According to rev-vdW-DF2, a neutral vacancy on the vanadium sublattice (v_V) in hexagonal CrVSe2Te2 (P-6m2) (supercell size: 24 atoms) (remark: doubtful) has a mean outward shift of the defect site's first shell of neighbours of -0.009 Å and a largest shift of a host atom of 0.046 Å. At the DFT-PBEsol level, monoclinic ordered Na0.75Li0.25AlO2 (C2) shows a hole mass (harmonic mean over directions) of 2.486 m_e, a shear modulus (Hill average) of 39.94 GPa, a Young's modulus (Hill average) of 102.9 GPa, a highest zone-centre vibration of the computed cell of 865.1 cm⁻¹, an energy of mixing from LiAlO2 and NaAlO2 in the P41212 structure of 17.30 meV/atom and a Poisson's ratio (Hill average) of 0.289. At the PBE+D3(BJ) level, a sheet of NbWS4 (Cm) (1 layer) shows a work function of 5.87 eV. At the PBEsol+D3(BJ) level, a (10-11) slab of hexagonal La2O2S (t_film = 6.2 Å) shows an ionization potential of 4.83 eV. At the PBE+D3(BJ) level, monoclinic In2Ga4Se3S3 (Cm) shows a computed band gap of 0.85 eV. According to mBJ, tetragonal Ba4Zr2HfPbO12 (I4/mmm) has a mean electron mass of 0.63 electron masses. According to PET-OMat-S (machine-learned potential), HfTi2NiSi4 (Pm) has a volume of 15.4 Å³ per atom. At the HSE06@PBE level, a (010) slab of orthorhombic CsCNO (Pnma) (t_film = 9.6 Å) shows a computed band gap of 5.61 eV. At the DFT-r2SCAN level, a neutral Pd-on-Pt antisite defect (Pd_Pt) in cubic PtPdSi (F-43m) (vs. pure elements, 24 atoms/cell) shows a defect formation energy of 0.25 eV. At the r2SCAN+rVV10 level, a neutral Co-on-Pt antisite defect (Co_Pt) in orthorhombic FeCo2Pt (Pmmm) (vs. pure elements, 32 atoms/cell) (remark: doubtful: it includes the strain energy of another functional's geometry) shows a defect formation energy of 0.32 eV. At the PBEsol0 level, a Ta dopant on a Ti site (Ta_Ti) (site 2 of 2) in orthorhombic ordered Zr0.25Ti0.75O2 (C222) (dopant: Ta, 16.7%) shows a computed widest gap near the Fermi level of 3.658 eV and a computed gap between filled and empty levels of 0.000 eV. According to DFT-PBEsol, a Sn dopant on an In site (Sn_In) (site 2 of 6) in monoclinic In6PAs3Sb2 (Cm) (1 of 12 replaced) (remark: doubtful) has a substitution energy of 0.08 eV. At the PW91 level, a (11-20) slab of trigonal InGaBP3 (P3m1) (t_film = 3.7 Å) (remark: doubtful: it includes the strain energy of another functional's geometry) shows a surface energy of 0.28 J/m². According to DFT-r2SCAN, orthorhombic Pt3ZnO6 (Cmmm) has a lattice constant a of 7.125 Å, a lattice constant b of 9.959 Å and a lattice constant c of 3.183 Å. According to DFT-PBEsol, a neutral Sc-on-Ru antisite defect (Sc_Ru) in rhombohedral ScRu (R-3m) ((111) biaxial strain ε = +2%, 32-atom cell, Sc-rich limit) has a defect formation energy of -0.75 eV. According to DFT-PBEsol, rhombohedral Al2CTe (R3m) has a shear modulus (Hill average) of 32.52 GPa, a Young's modulus (Hill average) of 83.83 GPa, an elastic constant C11 of 134.2 GPa, an elastic constant C12 of 34.57 GPa, an elastic constant C13 of 34.99 GPa and an elastic constant C33 of 118.9 GPa. According to MACE-MPA-0 (machine-learned potential), a free-standing 2D crystal of PbO-type FeTe (1-layer) (remark: doubtful: it includes the strain energy of another functional's geometry) has an energy of formation of -0.06 eV per atom. According to SevenNet-0 (machine-learned potential), the (0001) surface of TiTa2 (P-3m1) (11.3 Å film) has a surface energy of 2.65 J/m². At the PBE+D3(BJ) level, a free-standing 2D crystal of orthorhombic ordered W0.5Mo0.5Se2 (Pmma) (number of layers: 2) shows an electron affinity of 3.89 eV. According to revTPSS, orthorhombic GaAlNAs (Pmc21) has a density of states within about 0.4 eV of the Fermi level of 0.032 states/eV per atom. According to DFT (LDA), a Zr dopant on an Al site (Zr_Al) (site 3 of 3) in rhombohedral ordered Ga0.5Al1.5O3 (R3) (1 of 12 replaced) (remark: doubtful) has a largest spin moment on one atom of 0.501 μB. In the lab, undoped ZnS (6H, P63mc) shows a band gap of 3.84 eV. At the PBE+D4 level, neutral interstitial Zn (Zn_i) in 6H-ZnS (supercell size: 36 atoms) shows a computed widest gap near the Fermi level of 1.351 eV and a computed gap between filled and empty levels of 0.871 eV. At the rev-vdW-DF2 level, a free-standing 2D crystal of 1T-HfS2 (1-layer) shows a computed smallest direct gap of 2.129 eV. At the DFT-PBE level, a slab model of the (11-20) surface of HfWC (around 8 angstroms thick, outermost hafnium swapped out for vanadium) shows a mean distance to the nearest neighbour of 2.093 Å, a height between the outermost atoms of 6.184 Å and a distance from a replaced site to the nearest atom of the rest of the film of 2.016 Å.